According to optB88-vdW, LiAuF4 (space group I4/mcm) (remark: doubtful) has a hole effective mass (harmonic mean over directions) of 2.037 mₑ.

According to WC, Be1 P4 Si2 Zn1 (space group I-4, No. 82) has a hole effective mass (harmonic mean over directions) of 0.294 mₑ.

According to mTASK, H1 K1 Rb2 Te1 (space group P4/mmm, No. 123) has a hole effective mass (harmonic mean over directions) of 1.166 mₑ.

According to PBEsol+D3, Pb1 S1 Se2 Te1 Zn3 (space group Cm, No. 8) has a hole effective mass (harmonic mean over directions) of 0.620 mₑ.

At the r2SCAN level, Sn3P4 (space group P-43m) shows a hole effective mass (harmonic mean over directions) of 0.408 mₑ, a G_VRH of 32.04 GPa, an E_VRH of 78.67 GPa, a stiffness matrix element C11 of 76.69 GPa and a stiffness matrix element C12 of 33.91 GPa.

According to LDA, ordered Ga0.2Al0.8Sb (space group I-4, No. 82) has a hole effective mass (harmonic mean over directions) of 0.152 mₑ.

At the mBJ level, Cs2CaS2O8 (space group R-3m) (remark: doubtful) shows a hole effective mass (harmonic mean over directions) of 9.181 mₑ.

According to r2SCAN, ordered AlP0.4Sb0.6 (space group Imm2, No. 44) has a hole effective mass (harmonic mean over directions) of 0.323 mₑ.

At the PBEsol level, LaZrSbO6 (space group P312) (remark: doubtful) shows a hole effective mass (harmonic mean over directions) of 2.129 mₑ.

At the r²SCAN+D3(BJ) level, K1 O6 Rb3 S1 Se1 (space group P3m1, No. 156) (remark: doubtful) shows a hole effective mass (harmonic mean over directions) of 6.103 mₑ.

According to r2SCAN, Ca2ZnF6 (space group P-3m1) (remark: doubtful) has a hole effective mass (harmonic mean over directions) of 2.338 mₑ.

At the HSE06 level, Pb2 S3 Zn1 (space group Immm, No. 71) (remark: doubtful) shows a hole effective mass (harmonic mean over directions) of 0.276 mₑ.

At the vdW-DF level, S2 Sn1 Sr1 (space group Cm, No. 8) shows a hole effective mass (harmonic mean over directions) of 0.167 mₑ.

According to v2-sregTM, Ba2CaS3 (space group Immm) has a hole effective mass (harmonic mean over directions) of 0.622 mₑ.

According to r2SCAN, LiNa2BiBr6 (space group R3) (remark: doubtful) has a hole effective mass (harmonic mean over directions) of 3.118 mₑ.

At the PBEsol level, Al2 Ge1 Te1 (space group I-42d, No. 122) shows a hole effective mass (harmonic mean over directions) of 0.196 mₑ, a G_VRH of 28.73 GPa, an E_VRH of 73.15 GPa, a stiffness matrix element C11 of 79.11 GPa and a stiffness matrix element C12 of 41.19 GPa.

According to HSE06, Cs5CuSbAs (space group R3m) has a hole effective mass (harmonic mean over directions) of 0.887 mₑ and an excess enthalpy over a mechanical mixture of R-3m Cs5CuSb2 and R-3m Cs5CuAs2 of 0.249 meV per atom.

According to r²SCAN+D3(BJ), Cl6 Mg1 Sn1 (space group R-3, No. 148) has a hole effective mass (harmonic mean over directions) of 1.065 mₑ.

At the TASK level, ordered K0.5Na0.5LiSe (space group P4mm, No. 99) (remark: doubtful) shows a hole effective mass (harmonic mean over directions) of 1.057 mₑ.

According to PBEsol, NaGaIn2Cl6 (space group R-3) has a hole effective mass (harmonic mean over directions) of 0.995 mₑ, a G_VRH of 5.98 GPa, an E_VRH of 16.28 GPa, a Voigt-Reuss-Hill Poisson ratio ν_VRH of 0.361 and a v_L (polycrystal) of 2.802 km/s.

At the LDA+SOC level, B1 In1 N2 (space group P-4m2, No. 115) shows a hole effective mass (harmonic mean over directions) of 0.314 mₑ.

According to r²SCAN+D3(BJ), Ca2 Cd1 I6 (space group C2/m, No. 12) has a hole effective mass (harmonic mean over directions) of 0.745 mₑ.

At the r2SCAN level, Hg1 Mg2 S1 Se2 (space group P3m1, No. 156) shows a hole effective mass (harmonic mean over directions) of 0.323 mₑ.

At the HISS level, ordered Mg0.5Zn0.25Cd0.25Se (space group Cm, No. 8) shows a hole effective mass (harmonic mean over directions) of 0.476 mₑ, a G_VRH of 20.29 GPa, an E_VRH of 54.22 GPa, a highest phonon frequency at q = 0 for the cell used in the calculation of 301.4 cm-1, an excess enthalpy over a mechanical mixture of Cm MgCdSe2 and Cm MgZnSe2 of 6.141 meV per atom and a Voigt-Reuss-Hill Poisson ratio ν_VRH of 0.336.

According to r²SCAN+D3(BJ)-ATM, MgScNO (space group Pmma) has a hole effective mass (harmonic mean over directions) of 0.575 mₑ.

At the PBEsol level, Ge1 Hf1 O8 Sn2 (space group Cmmm, No. 65) shows a hole effective mass (harmonic mean over directions) of 1.671 mₑ, a G_VRH of 99.94 GPa, an E_VRH of 257.9 GPa, a Voigt-Reuss-Hill Poisson ratio ν_VRH of 0.290 and a v_L (polycrystal) of 6.772 km/s.

At the HSE06 level, YAlTe3 (space group P21/m) (remark: doubtful) shows a hole effective mass (harmonic mean over directions) of 0.511 mₑ.

According to PBEsol, ordered Rb2PdAs0.5P1.5 (space group Pm, No. 6) (remark: doubtful) has a hole effective mass (harmonic mean over directions) of 0.547 mₑ.

According to PBEsol, Al1 Ga2 In3 P6 (space group Pmm2, No. 25) has a hole effective mass (harmonic mean over directions) of 0.198 mₑ, a G_VRH of 39.48 GPa, an E_VRH of 100.8 GPa, a Voigt-Reuss-Hill Poisson ratio ν_VRH of 0.277 and an estimated Vickers hardness (empirical correlation) of 5.961 GPa.

At the r2SCAN level, Ge1 Mg2 O4 (space group I-42d, No. 122) (remark: doubtful) shows a hole effective mass (harmonic mean over directions) of 3.309 mₑ.

At the LDA level, Cu3In2RhO6 (space group C2/m) shows a hole effective mass (harmonic mean over directions) of 1.097 mₑ and an excess enthalpy over a mechanical mixture of R-3m CuRhO2 and R-3m CuInO2 of -8.181 meV per atom.

According to PBEsol, ordered Mg0.2Cd0.8S (space group I-4, No. 82) has a hole effective mass (harmonic mean over directions) of 0.369 mₑ, a G_VRH of 17.62 GPa, an E_VRH of 48.18 GPa, a stiffness matrix element C11 of 79.34 GPa, a stiffness matrix element C12 of 48.06 GPa and a stiffness matrix element C13 of 53.98 GPa.